Mg3CdZn2Se6 in Cm, neutral Se vacancy (site 6 of 6), 36-atom cell by DFT-r2SCAN → mean outward NN displacement Δr around the defect -0.303 Å, maximum host-atom displacement Δr_max 0.756 Å
NaBa₃IrO₆ in R3̄c, no. 167, neutral V_Na defect, supercell size: 44 atoms by DFT-r2SCAN → mean outward NN displacement Δr around the defect 0.072 Å, maximum host-atom displacement Δr_max 0.090 Å
K₃Ta₂NbO₉ in Cmmm, no. 65, neutral V_K defect (site 1 of 2), supercell size: 30 atoms by DFT-r2SCAN → mean outward NN displacement Δr around the defect 0.027 Å, maximum host-atom displacement Δr_max 0.031 Å
Zr₂BiO₂ in I4/mmm, no. 139, neutral V_Bi defect, supercell size: 25 atoms by DFT-r2SCAN (remark: doubtful: the result may have an error that comes from the set-up or the analysis) → mean outward NN displacement Δr around the defect -0.036 Å
Ba₂Ta₅O₉ in P4/mmm, no. 123, neutral V_O defect (site 1 of 4), supercell size: 32 atoms by DFT-r2SCAN → mean outward NN displacement Δr around the defect 0.004 Å, maximum host-atom displacement Δr_max 0.015 Å
Cd₆HgS₅Se₂ in R3m, no. 160, neutral V_S defect (site 2 of 5), supercell size: 42 atoms by DFT-HSE06 → mean outward NN displacement Δr around the defect -0.241 Å, maximum host-atom displacement Δr_max 0.603 Å
Sc₂SbTe in R3̄m, no. 166, neutral V_Sc defect, supercell size: 28 atoms by DFT-r2SCAN → mean outward NN displacement Δr around the defect -0.013 Å, maximum host-atom displacement Δr_max 0.049 Å
Mg₄RhAu₂Ag in R3̄m, no. 166, neutral V_Mg defect (next to 1 Ag, 4 Au, 6 Mg and 3 Rh), supercell size: 32 atoms by DFT-r2SCAN → mean outward NN displacement Δr around the defect -0.200 Å, maximum host-atom displacement Δr_max 2.615 Å
In₃Se₂ in Fdd2, no. 43, neutral In_Se defect, supercell size: 30 atoms by DFT-PBEsol → mean outward NN displacement Δr around the defect 0.131 Å, maximum host-atom displacement Δr_max 0.327 Å
YAuSi in P6̄m2, no. 187, neutral Si_Au defect, supercell size: 36 atoms by DFT-r2SCAN → mean outward NN displacement Δr around the defect -0.010 Å, maximum host-atom displacement Δr_max 0.081 Å
Ga5NP2As2 in Imm2, neutral P vacancy, 30-atom cell by DFT-r2SCAN → mean outward NN displacement Δr around the defect -0.139 Å, maximum host-atom displacement Δr_max 0.581 Å
Ta2NbFe9 in R-3m, neutral Fe vacancy (site 2 of 3), 36-atom cell by DFT-r2SCAN → mean outward NN displacement Δr around the defect -0.104 Å, maximum host-atom displacement Δr_max 0.133 Å
MgY₄Te₅ in I4/m, no. 87, neutral V_Y defect, supercell size: 30 atoms by DFT-r2SCAN → mean outward NN displacement Δr around the defect -0.043 Å, maximum host-atom displacement Δr_max 0.172 Å
Sc3Pt2Sn3 in P31m, neutral Sc-on-Sn antisite, 24-atom cell by DFT-r2SCAN → mean outward NN displacement Δr around the defect -0.025 Å, maximum host-atom displacement Δr_max 0.283 Å
KAuSe2 in P4/mbm, neutral Au vacancy, 32-atom cell by DFT-r2SCAN → mean outward NN displacement Δr around the defect -0.491 Å, maximum host-atom displacement Δr_max 0.525 Å
Ga₆PAs₃Sb₂ in C222, no. 21, neutral As_Ga defect (next to 2 As and 2 Sb), supercell size: 24 atoms by DFT-r2SCAN → mean outward NN displacement Δr around the defect 0.111 Å, maximum host-atom displacement Δr_max 0.317 Å